When an O atom (bonded to 2 Ga and 1 Zn; to 2 Ga and 2 Zn without the defect; 3.66 Å from the defect) at interstitial H (charge +1; as a hydroxyl; nearest metals Ga at 2.5 Å, Zn at 2.5 Å, Zn at 2.9 Å, In at 3.1 Å and In at 3.4 Å) in amorphous InGaZnO4 of low density (5.24 g/cm³) is calculated with LAK on r2SCAN geometries (remark: such values missed their lab check; a learned potential made the glass), the electric quadrupole coupling constant C_Q of the O-17 nucleus is 4.64 MHz.